First-principles data

hexagonal Cs3Al2H3F6 [P63/m], wavelength: 157, thickness: 1000, diameter: 30, bias: 2, gap: G0W0, bands: semilocal | G0W0 from r²SCAN, with r²SCAN's spin-orbit correction | theoretical absorber energy bandgap (Eg) in the photodiode: 7.21 eV